Calculated properties

## SrZnAsF (space group P4/nmm), (102) surface
r2SCAN+rVV10 results
specific surface energy: 0.69 J/m^2